InGa5N6 [Cm], neutral N vacancy (site 1 of 6), 36-atom cell, from the pure elements by DFT-LDA (remark: doubtful: it includes the strain energy of another functional's geometry) => energy of formation 2.67 eV
ordered Ge1.5Si1.5N4 [Imm2], neutral Si_Ge (4-fold site), 28-atom cell, from the pure elements by MACE-MPA-0 (machine-learned potential) => energy of formation -2.01 eV
beta-potassium bismuth sulfide, neutral Bi_S, 28-atom cell, from the pure elements by DFT (PBEsol) => energy of formation 2.92 eV
ordered AlAs0.5Sb0.5 [C222], neutral V_Al (site 1 of 2), 24-atom cell, from the pure elements by DFT (PBEsol) => energy of formation 2.85 eV
MoRuV2 [Fm-3m], neutral Vac_Ru, 32-atom cell, from the pure elements by r2SCAN meta-GGA => energy of formation 4.00 eV
W [Im-3m], neutral B interstitial, 32-atom cell, from the pure elements by r2SCAN meta-GGA => energy of formation 2.39 eV
rock-salt indium nitride [Fm-3m], neutral In_i, 32-atom cell, In-rich by PET-MAD-S 1.6 (machine-learned potential) => energy of formation 7.73 eV
LiAgSe [P21], neutral Ag-on-Li antisite (4-fold site), 24-atom cell, from the pure elements by DFT (PBEsol) => energy of formation 1.84 eV